Crystal  System  Functional  Remark  O 1s binding energy shift in the initial-state approximation, relative to the O mean in the pristine film [eV]  Initial-state contribution to the O 1s binding energy shift, referenced to the same atom with no defect present [eV]
am-InGaZnO4  O atom (bonded to 2 In and 1 Ga; 2.79 Å from the defect) at an O vacancy (charge 0; the missing O was bonded to 1 In, 1 Ga and 1 Zn; nearest metals Ga at 1.7 Å, Zn at 1.8 Å, In at 2.4 Å, Zn at 3.2 Å and In at 3.4 Å)  DFT-r2SCAN  not checked against measurements; a learned potential made the glass; with the core hole its sign may differ  0.12  0.27